{"compound": "AgCu2", "space_group": "P-3m1, No. 164", "method": "EAM (force field)", "V/N [Å3/atom]": 14}
{"compound": "LiAlS2", "space_group": "I-42d, No. 122", "method": "PET-OMAD-S (machine-learned potential)", "V/N [Å3/atom]": 20}